Calculated properties

When Y4MgCu3 (space group Pmmm) is calculated with r2SCAN meta-GGA, the unscreened Drude ħω_p is 3.64 eV, the minimum unscreened plasma energy over polarizations is 3.29 eV, the energy of the lowest-lying plasmon is 11.81 eV, the quasi-static Q_LSPR (−ε1/ε2) at 633 nm is 0.18, the absorptance averaged over the solar spectrum in the opaque limit is 42 % and the VLT (10 nm film) is 39 %.
We ran r2SCAN meta-GGA on orthorhombic ZnBeSe2 (space group Pmc21) and found that its minimum Be–Se interatomic distance is 2.23 Å and its minimum Zn–Se interatomic distance is 2.43 Å.